Simulation summary

| formula | system | method | remark | solute binding energy at the most stable site relative to a substitutional site in bulk RuAl, negative if bound [eV] |
|---|---|---|---|---|
| S_Ru at the Σ5 (310)[001] STGB of CsCl-type RuAl | Γ = 1/0.84 atoms/nm² | RPBE | not checked against measurements | -2.29 |